DFT results

When monoclinic BiIn₆Zn (space group C2/m, monoclinic) is calculated with r2SCAN, the mean Bader basin volume (Zn) is 19.6 Å³, the mean Bader basin volume (In) is 26.1 Å³ and the mean Bader basin volume (Bi) is 33.1 Å³.

When tetragonal Bi₄Ni₄ZrHf₂ (space group I4̄2m, tetragonal) is calculated with r2SCAN, the mean Bader basin volume (Hf) is 15.3 Å³, the mean Bader basin volume (Zr) is 15.4 Å³, the mean Bader basin volume (Ni) is 17.0 Å³ and the mean Bader basin volume (Bi) is 29.8 Å³.

We ran r2SCAN+rVV10 on In2SnAs3 (space group Imm2) and found that its mean Bader basin volume (In) is 24.3 Å³, its mean Bader basin volume (Sn) is 26.2 Å³ and its mean Bader basin volume (As) is 32.0 Å³.

We ran r2SCAN+rVV10 on tetragonal PbTl₃Br₅ and found that its mean Bader basin volume (Tl) is 30.2 Å³, its mean Bader basin volume (Pb) is 24.8 Å³ and its mean Bader basin volume (Br) is 34.8 Å³.

When monoclinic (NH₃)₂·H₂O (space group P2₁/c, monoclinic) is calculated with r2SCAN+rVV10, the mean Bader basin volume (N) is 18.8 Å³, the mean Bader basin volume (H) is 3.2 Å³ and the mean Bader basin volume (O) is 18.4 Å³.

We ran r2SCAN+rVV10 on monoclinic PuYRb₂S₄ (space group P2/m, monoclinic) and found that its mean Bader basin volume (Rb) is 27.4 Å³, its mean Bader basin volume (Y) is 14.8 Å³, its mean Bader basin volume (Pu) is 20.7 Å³ and its mean Bader basin volume (S) is 32.8 Å³.

We ran r2SCAN on trigonal K₂CsF₃ (space group P3̄m1, trigonal) and found that its mean Bader basin volume (Cs) is 33.2 Å³, its mean Bader basin volume (K) is 20.1 Å³ and its mean Bader basin volume (F) is 18.3 Å³.

We ran r2SCAN+U on cubic MnBa₂PoO₆ (space group Fm3̄m, cubic) and found that its mean Bader basin volume (Ba) is 21.8 Å³, its mean Bader basin volume (Mn) is 7.0 Å³, its mean Bader basin volume (Po) is 13.9 Å³ and its mean Bader basin volume (O) is 12.9 Å³.

We ran r2SCAN+rVV10 on tetragonal Bi₃Pd₄Ba₂Li (space group P4̄m2, tetragonal) and found that its mean Bader basin volume (Li) is 4.1 Å³, its mean Bader basin volume (Ba) is 27.2 Å³, its mean Bader basin volume (Pd) is 25.9 Å³ and its mean Bader basin volume (Bi) is 28.9 Å³.

When orthorhombic Al₁₀Ru₂Pr (space group Cmcm, orthorhombic) is calculated with r2SCAN, the mean Bader basin volume (Pr) is 20.1 Å³, the mean Bader basin volume (Ru) is 36.2 Å³ and the mean Bader basin volume (Al) is 12.1 Å³.

When Cs2PaF7 (space group C2/c) is calculated with r2SCAN, the mean Bader basin volume (Cs) is 34.2 Å³, the mean Bader basin volume (Pa) is 13.9 Å³ and the mean Bader basin volume (F) is 14.6 Å³.

We ran r2SCAN on monoclinic Pt₇Ru₅ (space group Cm, monoclinic) and found that its mean Bader basin volume (Ru) is 13.0 Å³ and its mean Bader basin volume (Pt) is 15.6 Å³.